Simulation summary

At the HSE06 + spin-orbit coupling level, n-type carriers in TeS2 (No. 5) shows a peak thermoelectric power factor per relaxation time at 300 K for a thermopower magnitude of 100 μV/K or more of 7.2 ×10¹⁰ W/(m K² s).
At the HSE06 + spin-orbit coupling level, n-type carriers in Y2AlF9 (No. 164) shows a maximum PF/τ at 300 K of 3.3 ×10¹⁰ W/(m K² s), a maximum PF/τ at 600 K of 9.6 ×10¹⁰ W/(m K² s) and a maximum PF/τ at 900 K of 18 ×10¹⁰ W/(m K² s).
At the HSE level, valence-band holes in rock salt ErSb shows a maximum PF/τ at 300 K of 0.18 ×10¹⁰ W/(m K² s), a maximum PF/τ at 600 K of 0.80 ×10¹⁰ W/(m K² s) and a maximum PF/τ at 900 K of 1.7 ×10¹⁰ W/(m K² s).
According to r²SCAN + spin-orbit coupling, n-type carriers in Ba2NbN3 (No. 15) has a maximum PF/τ at 300 K of 5.6 ×10¹⁰ W/(m K² s), a maximum PF/τ at 600 K of 12 ×10¹⁰ W/(m K² s) and a maximum PF/τ at 900 K of 22 ×10¹⁰ W/(m K² s).